According to DFT-r2SCAN, the (001) surface plane of Au1 Ca1 N1 Sr1 (space group Cmcm) (t_film = 9.8 Å) has a calculated VBM–CBM gap of 0.00 eV. According to DFT-r2SCAN, Fe2 O9 Sc1 Sr3 (space group P-3m1) has a lattice parameter a of 5.488 Å and a cell parameter along the c axis of 6.738 Å. According to DFT-HSE06, ordered LaNiGe₀.₅Si₀.₅ (space group P-6m2) (remark: doubtful: it includes the strain energy of another functional's geometry) has a ΔHf of -0.74 eV per atom. At the DFT-HSE06 level, the (10-10) surface plane of Br6 Cs2 Hg1 Sn1 (space group R-3) (t_film = 9.2 Å) (remark: doubtful: the cells may differ in a second way, such as a distortion that only some of them made, so their differences needn't come from the stated change) shows a calculated lowest direct band-gap energy E_dir of 3.146 eV. At the DFT (LDA) level, Ag1 Ir4 Rh2 (space group Amm2) shows a D(E) averaged from about 0.4 eV below to about 0.4 eV above EF of 1.186 states/eV per atom. At the DFT-PBEsol level, the (10-10) surface of LaMn3Ge2 (space group P63/mmc) (10.5 Å film) (remark: doubtful) shows a workfunction of 4.23 eV. According to DFT (LDA), Ge_Si in Ni1 P2 Si1 (space group P3m1) (1 out of 9) has a D(E) averaged from about 0.4 eV below to about 0.4 eV above EF of 0.375 states/eV per atom. According to DFT-PBEsol, Ta_Zr in a sheet of ordered Zr₀.₅Ti₀.₅I₂ (1 out of 6) has a workfunction of 3.80 eV. At the DFT-r2SCAN level, Al1 B2 Lu1 O6 (space group R-3) shows a lattice parameter a of 4.672 Å and a cell parameter along the c axis of 15.04 Å. At the DFT (LDA) level, Bi_Sn (site 3 of 3) in Se7 Sn5 (space group C2/m) (20% Bi doping) shows a D(E) averaged from about 0.4 eV below to about 0.4 eV above EF of 0.333 states/eV per atom. According to DFT-r2SCAN, ordered ZrFe₄Si₀.₅Ge₁.₅ (space group Amm2) (remark: doubtful) has a mean atomic volume of 14.0 A^3/atom. According to DFT-r2SCAN, In5CP2N2 (space group C2/m) (remark: doubtful: the cell and its end members may not have kept one structure) has an enthalpy of mixing ΔH_mix from the I4/m end members In₅CN₄ and In₅CP₄ of 125.8 meV atom⁻¹.